Cu2MgS2 in P-3m1 by HSE06, on the structure from HSEsol → electronic contribution to the relative permittivity at the HSE06 level 6.70